Calculated properties

AgBiSn2Se4 (space group C2/m) | r2SCAN+rVV10 | calculated density: 7.01 g cm⁻³ | energy above the convex hull of competing phases: 36 meV/atom | E_coh: 3.30 eV/atom